First-principles data

We ran rev-vdW-DF2 on the band of the scissor of NH2 bonded to Si (the higher in wavenumber of 2 such; 4 modes per cell) on α-cristobalite SiO2(101) surface with 4.9 NH2/nm² (supercell cross-section 1.6 nm²) (remark: not checked against measurements; one of several forms of this termination) and found that its infrared intensity (per cell, field normal to the surface) is 98 km/mol.
We ran PBEsol on the band of the C-H stretch of CH3 bonded to N (the higher in wavenumber of 2 such; 2 modes per cell) at the reacting site after the step N-H* + SiMe3(NMe2) → N-SiMe2(NMe2)* + CH4 on β-Si3N4(0001) covered with NH2 (6.0 nm⁻²) and NH (6.0 nm⁻²) (supercell cross-section 1.5 nm²) (remark: not checked against measurements; the product may have lower forms) and found that its infrared intensity (per cell, field normal to the surface) is 6.9 km/mol.
When the band of the symmetric N-H stretch of NH2 bonded to two Mo (one mode per cell) at the reacting site after the step NH3 → NH2* + H* (NH3 dissociates at a bond to H) on pristine Mo(110) slab (supercell cross-section 1.1 nm²) is calculated with rev-vdW-DF2 (remark: not checked against measurements; the product may have lower forms), the infrared intensity (per cell, field normal to the surface) is 1.0 km/mol.
When the band of the Hf-O stretch of O bonded to two Al and Hf (mixed with the skeletal bend at Al bonded to six O; Al-O stretch of O bonded to two Al and Hf; one mode per cell) at the reacting site after the step O-HfCl3* + H2O → O-HfCl2(OH)* + HCl (earlier: HfCl4 binds at O-H and loses Cl as HCl) on α-Al2O3(0001) (hydroxylated, bridging OH: 15.3 nm⁻²) (supercell cross-section 1.4 nm²) is calculated with PBEsol (remark: not checked against measurements; the product may have lower forms; rough, from few k-points), the infrared intensity (per cell, summed over both in-plane directions) is 240 km/mol.
When the band of the rock of CH3 bonded to Si (the highest in wavenumber of 3 such; 3 modes per cell) at the reacting site after the step O-H* + SiMe3Cl → O-SiMe3* + HCl on hydroxylated m-HfO2(-111) (2.3 terminal OH and 2.3 μ-OH per nm²) (supercell cross-section 1.3 nm²) is calculated with rev-vdW-DF2 (remark: not checked against measurements; the product may have lower forms), the infrared intensity (per cell, field normal to the surface) is 11 km/mol.
We ran rev-vdW-DF2 on the band of the Si-H stretch of SiH bonded to two Cl and Ge (one mode per cell) at the reacting site after the step SiH2Cl2(g) → SiHCl2* + H* (at the two atoms of one dimer (bare Si and bare Ge)) on Si(001)-2×1 surface without adsorbates (supercell cross-section 2.4 nm²) (remark: not checked against measurements; the product may have lower forms) and found that its infrared intensity (per cell, field normal to the surface) is 0.3 km/mol.
When the band of the Ge-H stretch of GeH bonded to three Ge (one mode per cell) at the reacting site before the step SiH3CH3(g) → SiH2CH3* + H* (at two bonded surface atoms (bare Ge and bare Ge)) on otherwise H-covered Ge(110) (1.4 nm² cell) is calculated with PBEsol (remark: not checked against measurements), the infrared intensity (per cell, field normal to the surface) is 15 km/mol.
We ran rev-vdW-DF2 on the band of the antisymmetric Ru-O stretch of O bonded to C and three Ru (mixed with the skeletal bend at Ru bonded to O and 9 Ru; 2 modes per cell) at the reacting site before the step OMe* + H* → MeOH (earlier: MeOH dissociates at a bond to H) on pristine Ru(0001) slab (supercell cross-section 1.0 nm²) (remark: not checked against measurements) and found that its infrared intensity (per cell, field normal to the surface) is 0.4 km/mol.
We ran rev-vdW-DF2 on the band of the antisymmetric deformation of SiH3 bonded to Si (2 modes per cell) at the reacting site after the step SiH4(g) → SiH3* + H* (at an atom of a step's edge and the lower terrace's nearest (bare Si and bare C); with very narrow terraces) on otherwise H-covered 4H-SiC(000-1) with bilayer steps (2.6 nm² cell) (remark: not checked against measurements; the product may have lower forms) and found that its infrared intensity (per cell, field normal to the surface) is 11 km/mol.
We ran rev-vdW-DF2 on the band of the As-S stretch of S bonded to As and two Ga (mixed with the symmetric Ga-S stretch of S bonded to As and two Ga; one mode per cell) on GaAs(100)-(2×2), ending in As-S pairs (supercell cross-section 1.3 nm²) (remark: not checked against measurements) and found that its infrared intensity (per cell, field normal to the surface) is 0.7 km/mol.
When the band of the rock of NH2 bonded to Al (mixed with the wag of NH2 bonded to Al; the higher in wavenumber of 2 such; one mode per cell) at the reacting site after the step N-H* + HfCl4 → N-HfCl3* + HCl on AlN(10-10) surface with each top-layer Al capped by one NH2 and each top-layer N by one H (supercell cross-section 0.9 nm²) is calculated with r2SCAN+rVV10 (remark: not checked against measurements; noisy force constants; the product may have lower forms), the infrared intensity (per cell, field normal to the surface) is 2.8 km/mol.